crystal & symmetry & system & functional & remark & result \\
\hline
NH2/NH-terminated β-Si3N4(0001) with 6.0 NH2 nm⁻² and 6.0 NH nm⁻² & - & C atom (in C4H13N2Si; bonded to 3 H and N; one of 4 alike) of the adsorbed product of the step N-H* + SiH(NMe2)3 → N-SiH(NMe2)2* + HNMe2, at a coverage of 0.67/nm² & PBEsol ΔSCF on r2SCAN+rVV10 geometries & not checked against measurements; the product may have lower forms & C 1s binding energy shift with respect to C bound to 3 H and one N in gaseous tris(dimethylamino)silane -0.90 eV \\
a-In–Ga–Zn–O with cation ratio In:Ga:Zn = 1:3:6 & - & O atom (bonded to 1 Ga and 2 Zn; 3.70 Å from the defect) at an O vacancy (charge +2; the missing O was bonded to 1 In and 2 Zn; nearest metals In at 2.1 Å, Zn at 2.3 Å, Zn at 3.0 Å, Ga at 3.3 Å and Zn at 3.4 Å) & DFT-r2SCAN & not checked against measurements; a learned potential made the glass; without the cell's charged background, about 0.2 eV higher per unit of positive charge; with the core hole its sign may differ & initial-state O 1s core-level binding energy shift relative to the O average in the defect-free film -0.08 eV; O 1s binding energy shift without final-state effects, relative to the same atom in the absence of the defect 0.28 eV \\
bare a-InGaZnO4 & - & F atom (bonded to C; F-C 1.33 Å; one of 3 alike) of intact adsorbed hexafluoroacetylacetone (enol), at a coverage of 0.86/nm² & r2SCAN ΔSCF on r2SCAN+rVV10 geometries & its lab check passed, but had no case like this; one small patch, and a learned potential made the glass; at best metastable, as a reacted form is lower; a bond of the surface opens & binding energy Eb of the fluorine 1s level with respect to the vacuum level of the surface without adsorbates (calibrated to one measured line) 694.15 eV \\
H loss from SiH4* to form SiH3* and H* on the Si-terminated (112) facet of tetragonal-phase MoSi2 already carrying 16.9 Si adatoms per nm² & - & slab area 1.24 × 10⁻¹⁴ cm² per cell & RPBE//rev-vdW-DF2 & the layer has a lower arrangement that the search missed; the surface itself rearranges; counts from the reactant's rearranged layer & transition-state energy relative to the gas-phase reactant 0.64 eV \\
1T-HfS2 & P-3m1 & interstitial C & G0W0 from r2SCAN + r2SCAN+rVV10 relaxation energies & a lower state may be missing; a charge may not be stable; not converged with the cell's size; not checked against measurements & (2+/+) thermodynamic transition level above the valence band edge 0.77 eV; (+/0) thermodynamic transition level above the valence band edge 0.80 eV; (0/-) thermodynamic transition level above the valence band edge 1.17 eV; (-/2-) thermodynamic transition level above the valence band edge 1.26 eV \\
w-Al0.75Sc0.25N with 6.25% Si and 2.08% compensating vacancies on the cation sublattice & - & (0001) film, equibiaxial strain +1%, one SQS realization, cell contents Al32Sc12Si3N48 & DFT-PBEsol & not checked against measurements & open-circuit longitudinal sound velocity along the c axis 8.71 km s⁻¹ \\
Mo5As4 & I4/m & cell and coordinates from the r²SCAN meta-GGA & LAK & - & areal ballistic conductance for transport normal to the (001) plane 0.594 ×10¹⁵ S/m²; areal ballistic conductance for transport normal to the (100) plane 0.249 ×10¹⁵ S/m²; areal ballistic conductance for transport normal to the (110) plane 0.245 ×10¹⁵ S/m²; areal ballistic conductance for transport normal to the (101) plane 0.573 ×10¹⁵ S/m²; areal ballistic conductance for transport normal to the (111) plane 0.552 ×10¹⁵ S/m² \\
SiFCH3 adsorbate on PtSi(011) with Si termination, indexed with axes b < a < c & - & - & RPBE//rev-vdW-DF2 & the same calculation in rev-vdW-DF2 missed its lab check & formation energy referenced to gas-phase CH4, SiH4, HF and H2 -0.98 eV \\
polar orthorhombic (Pca21) HfO2 with Sr on 3.12% of the cation sites and compensating vacancies on 1.56% of the O sites & - & (001) film at -2% biaxial strain, one quasi-random Hf31SrO63 cell, uniform polarization reversal through the tetragonal structure & r2SCAN+rVV10 & the tetragonal structure is distorted & mean anion displacement relative to the cations 0.559 angstrom; average dynamical charge per anion along the switching path -2.02 e \\
amorphous InGaO_x (In/Ga = 1/5) & - & O atom (bonded to 1 In and 2 Ga; 3.35 Å from the defect) at an O vacancy holding one H (charge +1; as H on metal; the missing O was bonded to 1 In and 2 Ga; nearest metals Ga at 1.8 Å, In at 2.2 Å, Ga at 2.3 Å, Ga at 3.4 Å and Ga at 3.7 Å) & DFT-r2SCAN & such values missed their lab check; a learned potential made the glass & ¹⁷O quadrupolar coupling constant C_Q 5.58 MHz; electric field gradient asymmetry parameter 0.12 \\
gas-phase reaction Ru(C2H5)Cp(CO) + SiF(OH)(OSiH3)2 → RuH(OSiF(OSiH3)2)(C2H5)Cp(CO) & - & second reactant: a molecular model of a silanol beside a fluoride; surface modeled: silica & transition-state theory with Eckart tunneling on r2SCAN-D4//ωB97X-D3(BJ) & not checked against measurements & log10 k at 100 °C (high-pressure limit, k in cm³ molecule⁻¹ s⁻¹) -23.1; log10 k at 200 °C (high-pressure limit, k in cm³ molecule⁻¹ s⁻¹) -21.9; log10 k at 300 °C (high-pressure limit, k in cm³ molecule⁻¹ s⁻¹) -21.1; log10 k at 400 °C (high-pressure limit, k in cm³ molecule⁻¹ s⁻¹) -20.5 \\
gas-phase dissociative electron attachment e⁻ + FeCpMe(CO) → FeCp(CO) + CH3⁻ & - & - & PBE0-D3(BJ)//ωB97X-D3(BJ) & not checked against measurements & 0 K thermochemical threshold energy 1.80 eV \\
quartz (SiO2) & P3221 & Ga–N complex (Ga_Si–N_O), charge -1, spin 1/2, about C1 symmetry, nucleus: O with 2 Si at 1.60 to 1.62 Å, 2.68 Å from the atom with the most spin & r2SCAN on HSE06 geometries & - & ¹⁷O CQ -5.02 MHz; Voronoi spin population of the atom 0.007 electrons \\
gas-phase oxidative addition Ru(acac)2(CO) + HCl → RuH(acac)2Cl(CO) & - & acac: acetylacetonate & transition-state theory with Eckart tunneling on r2SCAN-D4//ωB97X-D3(BJ) & the same calculation in ωB97M-V missed its lab check on rates; may be far slower at low pressure & log10 k at 100 °C (high-pressure limit, k in cm³ molecule⁻¹ s⁻¹) -16.8; log10 k at 200 °C (high-pressure limit, k in cm³ molecule⁻¹ s⁻¹) -16.1; log10 k at 300 °C (high-pressure limit, k in cm³ molecule⁻¹ s⁻¹) -15.6; log10 k at 400 °C (high-pressure limit, k in cm³ molecule⁻¹ s⁻¹) -15.2 \\
Cl substituting for Si at the coincidence interface of B20 CoSi(001) with bcc Ta(110) & - & most stable site, one solute atom per 1.15 nm², matched at 6:15 surface cells, rotated by 1°, Ta strained by 2.7% and -3.2% & DFT-r2SCAN & an idealized interface, with no sites tried inside the Ta; the host has moments that may be an artifact; the interface was relaxed in a higher electronic state & nearest Co neighbor distance of the Cl solute 2.27 angstrom; nearest Ta neighbor distance of the Cl solute 2.41 angstrom; nearest Si neighbor distance of the Cl solute 2.92 angstrom; q_Bader of the Cl solute -0.78 e; V_Vor(Cl solute) 14.4 Å3 \\
H-terminated Si(001)-(2×1) except at the reaction site & - & reaction GaCl3(g) → GaCl2* + Cl* (dissociative adsorption; GaCl2 goes to the Ge atom and Cl to the Si atom) at the two atoms of one dimer (bare Si and bare Ge), slab model with a 2.36 nm² lateral cell & r2SCAN+rVV10 & - & Ga-Ge internuclear distance across the new bond in the optimized product structure 2.40 angstrom; Cl-Si internuclear distance across the new bond in the optimized product structure 2.11 angstrom \\
the gas-phase reaction Mo(N(CH3)2)4 → Mo(CH3NCH2)(N(CH3)2)2 + HN(CH3)2 & - & - & PBE0-D3(BJ) & the same calculation in ωB97M-V missed its lab check on main-group barriers; the products need a change of spin & activation enthalpy at 298 K (one step) 164.4 kJ mol⁻¹; activation entropy of an individual reaction step at 298 K and 1 bar -5 J/(mol K) \\
amorphous InZnO_x (In/Zn = 1/3) & - & Zn atom (bonded to 3 O; to 4 O without the defect; 1.78 Å from the defect) at an O vacancy (charge 0; the missing O was bonded to 1 In and 3 Zn; nearest metals Zn at 1.8 Å, Zn at 1.8 Å, Zn at 1.8 Å, In at 2.2 Å and Zn at 3.1 Å) & HSE06 on r2SCAN geometries & such values missed their lab check; a learned potential made the glass; includes a lasting rearrangement of the glass & ⁶⁷Zn quadrupole coupling C_Q (eQV_zz/h) 15.7 MHz \\
hydroxylated (-111) surface of monoclinic ZrO2, with 4.5 bridging OH groups per nm² & - & trimethoxy(propyl)silane adsorbed, 1.33 nm² of surface per supercell & transition-state theory on HSE06-D3(BJ)//r2SCAN+rVV10 & not checked against measurements; includes a rearrangement of the surface & Arrhenius activation energy for molecular desorption (250 °C) 2.39 eV; log10 of the first-order rate constant for molecular desorption in s⁻¹ at 150 °C -4.9; log10 of the first-order rate constant for molecular desorption in s⁻¹ at 250 °C 0.5; log10 of the first-order rate constant for molecular desorption in s⁻¹ at 350 °C 4.2; log10 of the first-order rate constant for molecular desorption in s⁻¹ at 450 °C 6.9 \\
the gas-phase dissociative electron attachment e⁻ + InMe(OMe) → InMe + OCH3⁻ & - & - & r2SCAN-D4//ωB97X-D3(BJ) & not checked against measurements & 0 K thermochemical threshold energy 0.51 eV \\
gas-phase dissociative ionization e⁻ + HfCp2F → HfCp2⁺ + F + 2 e⁻ & - & - & PBE0-D3(BJ)//ωB97X-D3(BJ) & not checked against measurements & 0 K thermochemical threshold energy 11.96 eV \\
anatase TiO2 & I41/amd & vacancy of Ti, charge -4, atom: O with 2 Ti at 1.81 to 1.83 Å, 2.0 Å from the defect & DFT-r2SCAN & - & ground-state partial charge on oxygen from Bader analysis -1.01 e; shift in the QTAIM atomic charge of O from its value in the defect-free crystal 0.15 e \\
gas-phase MoOCl4 + BH3 → MoH(BH2O)Cl4 addition intermediate & - & on the singlet surface, new bonds made with the old ones still present & ωB97X-D3(BJ) & - & B-H internuclear distance for the bond broken in going from reactants to products 1.33 angstrom; boron-hydrogen bond order from Mayer analysis for the bond that the reaction breaks 0.55; d(Mo–H) for the bond formed by the reaction 1.90 angstrom; Mo–H Mayer BO (bond made in the reaction) 0.40; d(B–O) for the bond formed by the reaction 1.51 angstrom; B–O Mayer BO (bond made in the reaction) 0.68 \\
nitrogen substituting for oxygen in amorphous Ga2O3 & - & O site, originally CN = 3 with r(O–Ga) = 1.81, 1.89, 1.90 Å & DFT-HSE06 & a learned potential made the glass; not checked against measurements, and a related check on crystals missed; one site in one model & V_O filling energy per ½N2 (charge 0 vacant, -1 occupied, εF at the CBM, negative if energy is released) -0.27 eV; V_O filling energy per ½N2 (charge +2 vacant, -1 occupied, εF at the CBM, negative if energy is released) -3.32 eV \\